First-principles data

interstitial H near the interface of Al2O3 on cation-terminated In0.5Ga0.5As(001), 0.4 Å into the amorphous Al2O3 from interface 1, the upper cation-terminated (001) face of In0.5Ga0.5As against Al2O3, bonded to 1 O at charge +1, bonded to 1 In at charge -1 by HSE06 hybrid DFT (remark: one site in one model; one charge is only metastable; includes a wider rearrangement of the stack; the H stays a proton, with its electrons on the stack's own atoms; not converged with the cell's size; a charge may be bound only by the small cell; this method missed its lab check; includes rebonding) => mass-weighted displacement ΔQ between charge states 0 and -1 22.5 amu^½ Å
c-boron nitride, Mg at the B position, M_tot = 1 μ_B at q = 0, M_tot = 0 μ_B at q = -1 by r2SCAN meta-GGA (remark: depends on the cell's size) => mass-weighted displacement ΔQ between charge states 0 and -1 0.24 amu^½ Å, maximum atomic displacement between charge states 0 and -1 0.03 angstrom
monoclinic hafnium oxide, pair made of N in an interstitial position and Ti at the Hf position, total magnetic moment 0 μB for q = +3 and 1 μB for q = +2, metastable configuration at q = +2 by DD-r2SCAN (remark: it has rearranged away from the named sites) => mass-weighted displacement ΔQ between charge states +3 and +2 1.95 amu^½ Å, maximum atomic displacement between charge states +3 and +2 0.14 angstrom
cubic Y2O3 [Ia-3], N on O's site, net spin 1 μB at charge 0 and 0 μB at charge -1 by HSE06 hybrid DFT => mass-weighted displacement ΔQ between charge states 0 and -1 2.19 amu^½ Å, maximum atomic displacement between charge states 0 and -1 0.12 angstrom